Task: estimate the r2SCAN result for ScVFe4 [F-43m, cubic].
Answer: volume-normalized absorption cross section of a small nanosphere in water (400–700 nm) 15 μm²/μm³ and volume-normalized absorption cross section of a small nanosphere in water (700–1350 nm) 3.4 μm²/μm³